First-principles data

crystal; system; method; remark; relative change in out-of-plane lattice spacing from bulk to film center at the same in-plane lattice [%]
a shorted capacitor of wurtzite Zn0.67Mg0.33O (0001) between Si-ended CoSi2(111) electrodes; 8 cation planes thick, ordered alloy with zigzag chains of the rarer cation, fluorite-type CoSi2 strained to fit the film, single domain; r²SCAN+rVV10; "not checked against measurements; an electrode reconstructed; an interface reacted"; 0.2
short-circuited Al(001)/PbZr0.5Ti0.5O3(001)/Al(001) capacitor with a tetragonal P4mm film; 16 cation planes thick, ending in (Zr,Ti)O2 below and PbO above, ordered alloy, fcc Al strained to fit the film, abrupt single-domain model, polarized toward the top interface; r²SCAN+rVV10; "not checked against measurements; an electrode reconstructed"; 0.9